Compound, System, Method, Remark, Maximum total electron ionization cross section σ_max [Å²]
gaseous GaHEt, name: ethylhydridogallium, binary-encounter-Bethe (BEB) theory on G0W0 levels//ωB97X-D3(BJ), this method missed its lab check, 10.2
gaseous Sb(NH2)3, name: triamidoantimony, binary-encounter-Bethe (BEB) theory on G0W0 levels//ωB97X-D3(BJ), this method missed its lab check, 13.4
gaseous SiH(NEt2), name: (diethylamido)hydridosilicon, binary-encounter-Bethe (BEB) theory on G0W0 levels//ωB97X-D3(BJ), this method missed its lab check, 18.2
gaseous Zn(OH)(Me-amd), "name: (N,N'-dimethylacetamidinato)(hydroxo)zinc", binary-encounter-Bethe (BEB) theory on Hartree-Fock orbitals with an ωB97M-V threshold, this method missed its lab check, 18.0